Calculated properties

HSE06 run on ZrHgS2 [R-3m] finished: volume per atom = 27.8 Å³/atom
OFR2 run on Ti-Au-Al compound TiAu₂Al [Fm-3m, No. 225], platinum atom occupying a gold lattice site, 1 in every 16 substituted finished: density of states within about 0.4 eV of the Fermi energy = 0.571 states/eV per atom